K2SeBr6 in P4/mnc
functional: r²SCAN+rVV10
remark: has imaginary modes
lowest phonon frequency ω_min (imaginary shown as negative): -15 cm-1
phonon cutoff frequency: 253 cm-1
frequency of the highest longitudinal optical (LO) mode at the Γ point: 252 cm-1

cubic Ca₃AsN
functional: r²SCAN
remark: has imaginary modes
lowest phonon frequency ω_min (imaginary shown as negative): -54 cm-1
phonon cutoff frequency: 513 cm-1
frequency of the highest longitudinal optical (LO) mode at the Γ point: 475 cm-1

Sr2CoScAsO3 in P4/nmm
functional: r²SCAN
remark: has imaginary modes
lowest phonon frequency ω_min (imaginary shown as negative): -44 cm-1
phonon cutoff frequency: 734 cm-1

C₄H₁₆I₄N₂O₂Sn in P2₁/c, monoclinic
functional: r²SCAN+rVV10
remark: has imaginary modes
lowest phonon frequency ω_min (imaginary shown as negative): -10 cm-1
phonon cutoff frequency: 3626 cm-1

NH4La(SO4)2 in P21/m
functional: r²SCAN
remark: has imaginary modes
lowest phonon frequency ω_min (imaginary shown as negative): -106 cm-1
phonon cutoff frequency: 3469 cm-1
frequency of the highest longitudinal optical (LO) mode at the Γ point: 3469 cm-1

TmPb₂SbO₆ in C2/m, monoclinic
functional: r²SCAN
remark: has imaginary modes
lowest phonon frequency ω_min (imaginary shown as negative): -65 cm-1
phonon cutoff frequency: 751 cm-1

C₁₄H₁₀CoN₈O₂ in C2/m, monoclinic
functional: r²SCAN+rVV10
remark: has imaginary modes
lowest phonon frequency ω_min (imaginary shown as negative): -47 cm-1
phonon cutoff frequency: 3255 cm-1

Sb₈S₉ in R3̄m, rhombohedral
functional: r²SCAN+rVV10
remark: has imaginary modes
lowest phonon frequency ω_min (imaginary shown as negative): -73 cm-1

HfBa₂Se₃S in Immm, orthorhombic
functional: r²SCAN+rVV10
remark: has imaginary modes
lowest phonon frequency ω_min (imaginary shown as negative): -11 cm-1
phonon cutoff frequency: 435 cm-1
frequency of the highest longitudinal optical (LO) mode at the Γ point: 412 cm-1

CuInHfS3 in Cmcm
functional: r²SCAN
remark: has imaginary modes
lowest phonon frequency ω_min (imaginary shown as negative): -15 cm-1
phonon cutoff frequency: 347 cm-1

NdBa₂SbO₆ in Fm3̄m, cubic
functional: r²SCAN
remark: has imaginary modes
lowest phonon frequency ω_min (imaginary shown as negative): -96 cm-1
phonon cutoff frequency: 764 cm-1

Cu2O(PO4) in Pnnm
functional: r²SCAN
remark: has imaginary modes
lowest phonon frequency ω_min (imaginary shown as negative): -49 cm-1

La₅O₄F₇ in C2, monoclinic
functional: r²SCAN
remark: has imaginary modes
lowest phonon frequency ω_min (imaginary shown as negative): -42 cm-1
phonon cutoff frequency: 532 cm-1
frequency of the highest longitudinal optical (LO) mode at the Γ point: 532 cm-1

Ta₃SiN₄ in Pm3̄m, cubic
functional: r²SCAN
remark: has imaginary modes
lowest phonon frequency ω_min (imaginary shown as negative): -618 cm-1
phonon cutoff frequency: 606 cm-1

ordered Rb₁.₅Na₀.₅BeF₄ in P3̄m1, trigonal
functional: r²SCAN
remark: has imaginary modes
lowest phonon frequency ω_min (imaginary shown as negative): -22 cm-1
phonon cutoff frequency: 952 cm-1
frequency of the highest longitudinal optical (LO) mode at the Γ point: 952 cm-1

MgNa₃HP₂O₈ in P1̄, triclinic
functional: r²SCAN
remark: has imaginary modes
lowest phonon frequency ω_min (imaginary shown as negative): -475 cm-1
phonon cutoff frequency: 1573 cm-1
frequency of the highest longitudinal optical (LO) mode at the Γ point: 1573 cm-1